crystal, symmetry, functional, hole mass (along c) [m_e], hole mass (along a) [m_e], hole mass (along b) [m_e]
orthorhombic Rb3PaTe4, Cmmm, r2SCAN+rVV10, 0.91, 1.2, 1.2